Computed values

Crystal	Space group	System	Method	Remark	Principal ⁶⁹Ga hyperfine value (smallest in size) [MHz]	Principal ⁶⁹Ga hyperfine value (middle in size) [MHz]	Principal ⁶⁹Ga hyperfine value (largest in size) [MHz]
wurtzite gallium nitride	#186	complex of a manganese dopant on a gallium site and an oxygen dopant on a nitrogen site, charge +1, spin 2, about Cs symmetry, nucleus: Ga with 4 N at 1.94 to 1.95 Å, 3.11 Å from the atom with the most spin, mean of 2 alike	HSE	the isotropic part lacks core polarization	12.2	13.1	15.8